First-principles data

formula & symmetry & system & functional & result \\
\hline
Y3Pt2Ni intermetallic & P4/mmm, tetragonal & (101) surface, 13.0 Å film & HSE06 hybrid DFT & calculated bandgap energy 0.0 eV \\
vanadium cobalt nickel silicide (V2CoNi2Si4) & P3m1, trigonal & (11-20) surface, 3.8 Å film & r2SCAN meta-GGA & average DOS within approximately ±0.2 eV of the Fermi level 0.473 states/eV per atom; spin polarisation of the electronic states near the Fermi level 37.17 %; largest local spin magnetic moment μ_spin 2.254 Bohr magnetons \\